vdW-DF run on monoclinic Sn5MgO6 in Cm finished: CBM effective mass = 0.33 m0
vdW-DF-cx run on rhombohedral MgBe3S2Te2 in R3m finished: CBM effective mass = 0.41 m0
DFT (PBEsol) run on tetragonal SnPbF2Cl2 in P4mm finished: CBM effective mass = 0.44 m0
DFT (PBE) run on monoclinic Ti5ZrN4O6 in Cm, biaxially strained by -1% in the (001) plane (remark: doubtful) finished: CBM effective mass = 1.18 m0
DFT (PBEsol) run on tetragonal TiHfSn2O6 in I4mm (remark: doubtful) finished: CBM effective mass = 0.31 m0
DFT (PBEsol) run on NaBO2 in P21/c finished: CBM effective mass = 0.60 m0
GLLB-SC run on ReVS4, two-dimensional (2D) nanosheet finished: CBM effective mass = 0.51 m0
DFT (PBE) run on orthorhombic InSc5N6 in Cmmm finished: CBM effective mass = 0.27 m0
DFT (PBE) run on wurtzite BN, biaxially strained by +1.6% in the (11-20) plane, cell otherwise fixed finished: CBM effective mass = 0.43 m0
DFT (r2SCAN) run on rhombohedral Al2YLaO6 in R32 finished: CBM effective mass = 1.27 m0
DFT (PBEsol) run on Sc2Ti2O7 in C2/m, +0.75% biaxial strain in the (010) plane finished: CBM effective mass = 2.89 m0
DFT (LDA) run on trigonal SnNaCsF6 in P3m1 finished: CBM effective mass = 0.60 m0
PBE+D3(BJ) run on Bi4O4Cl3Br in Amm2, +1.5% biaxial strain in the (001) plane finished: CBM effective mass = 0.39 m0
rSCAN run on orthorhombic SnTeO4 in Cmmm finished: CBM effective mass = 0.43 m0
DFT (PBEsol) run on cubic PdCs2F6 in Fm-3m, +2% uniaxial deformation along [111], cell otherwise fixed finished: CBM effective mass = 3.22 m0
DFT (PBEsol) run on triclinic Cd3ZnBe2S6 in P1 finished: CBM effective mass = 0.20 m0